Simulation summary

Ti2Au2CuZnAl2 in P-4m2 by GAM => density of states within about 0.2 eV of the Fermi level 0.793 states/eV per atom
SrCaMg4Si2Sn2 in Amm2 by PBEsol => density of states within about 0.2 eV of the Fermi level 0.367 states/eV per atom
SrZrP2O8 in P-3m1 by LDA (remark: without LO-TO splitting) => highest zone-center phonon 1210 cm⁻¹
Au3PS4 in P-43m by r²SCAN (remark: without LO-TO splitting) => highest zone-center phonon 425 cm⁻¹
MnFe3Al2 intermetallic in Cmmm by PBEsol+DMFT => calculated band gap 0.00 eV
hafnium palladium nickel germanide (HfPdNi2Ge2) in P4mm, +3% biaxial strain in the (001) plane by r²SCAN => resistivity times mean free path, ρλ (along c) 12.06 10⁻¹⁶ Ω m², energy relative to the unstrained cell 9.367 meV/atom, mean in-plane stress, positive in tension 3.327 GPa
FeSi-type RuSi in P2_13, +1% uniaxial strain along [110], other dimensions held by HSE06 (remark: without LO-TO splitting) => highest zone-center phonon 457 cm⁻¹
Rh4Ni intermetallic in Immm by MACE-MPA-0 (machine-learned potential) => volume 13.7 Å³ per atom